First-principles data

Crystal  Case  Method  Remark  F_restoring on H2O at t = 133.3 fs [eV/Å]  F_restoring on H2O at t = 158.8 fs [eV/Å]
initially bare amorphous InGaZnO4, then modified (added HF: 7.7 per nm²)  recoil ejection of H2O from the surface, kick along the outward normal to the group H2O as a whole, which has 1 O-Zn bond to the surface and whose O lies 0.65 Å below the highest atom, 1.16 nm² cell at 0 K, one trajectory after a recoil of 1.765 eV  r²SCAN molecular dynamics  may be off, as the trajectory didn't conserve energy well; a learned potential made the glass  0.07  0.03